Calculated properties

| compound | space group | system | method | remark | Fermi contact term for ⁶⁹Ga [MHz] | Ga-69 dipolar hyperfine constant A$_{dip}$ (A∥ = A$_{iso}$ + 2A_dip) [MHz] |
|---|---|---|---|---|---|---|
| wurtzite GaN | - | phosphorus–boron defect pair ($\mathrm{P_{N}}$–$\mathrm{B_{Ga}}$), charge +1, spin 1/2, about Cs symmetry, nucleus: Ga with 3 N at 1.92 to 1.93 Å and 1 P at 2.26 Å, 2.26 Å from the atom with the most spin | HSE06 | this charge is never the stable one; the isotropic part lacks core polarization | -41.3 | 3.44 |
| β-Ga2O3 | C2/m | Be on Ga's site next to interstitial H, charge +1, spin 1/2, on the Ga site with 4 O at a mean 1.84 Å, about C1 symmetry, nucleus: Ga with 4 O at 1.81 to 1.93 Å, 1.93 Å from the atom with the most spin | r²SCAN on HSE06 geometries | the isotropic part lacks core polarization; in a test radical the isotropic part was over 25% off the all-electron value | -67.8 | -1.38 |
| zinc-blende GaAs | F-43m | Ga on As's site next to a vacancy of As, charge +2, spin 1/2, about Cs symmetry, nucleus: Ga with 4 As at 2.45 to 2.47 Å, 6.15 Å from the atom with the most spin, mean of 2 alike | PBEsol on HSE06 geometries | probably depends on the cell's size; the isotropic part lacks core polarization | 20.7 | 5.73 |
| zinc-blende GaP | F-43m | Si on Ga's site next to Te on P's site, charge +1, spin 1/2, about C3v symmetry, nucleus: Ga with 4 P at 2.36 to 2.37 Å, 7.74 Å from the atom with the most spin, mean of 6 alike | DD-PBE0 on HSE06 geometries | this charge is never the stable one; rough, as it's sensitive to the k-mesh; the isotropic part lacks core polarization | 16.8 | 0.58 |
| theta-Al$_2$O$_3$ | C2/m | silicon–gallium defect pair ($\mathrm{Si_{Al}}$–$\mathrm{Ga_{Al}}$), charge 0, spin 1/2, on the Al site with 4 O at a mean 1.77 Å and the Al site with 4 O at a mean 1.77 Å, about C1 symmetry, nucleus: Ga with 4 O at 1.84 to 1.95 Å, part of the defect, 2.56 Å from the atom with the most spin | PBEsol on HSE06 geometries | this charge is never the stable one; the isotropic part lacks core polarization | 1735 | 40.5 |
| diamond cubic Si | Fd-3m | Ga on Si's site next to interstitial Mn, charge 0, spin 2, about Cs symmetry, nucleus: Ga with 4 Si at 2.34 to 2.47 Å and 1 Mn at 2.49 Å, part of the defect, 2.49 Å from the atom with the most spin | HSE06 | the isotropic part lacks core polarization | -20.4 | -2.97 |
| alpha-quartz SiO2 | P3221 | Ga on Si's site next to Zr on Si's site, charge 0, spin 1/2, about C1 symmetry, nucleus: Ga with 4 O at 1.75 to 1.93 Å, part of the defect, 1.93 Å from the atom with the most spin | DD-PBE0 on HSE06 geometries | HSE06, which gave the structure, may spread the hole too far; the isotropic part lacks core polarization | -65.4 | -1.16 |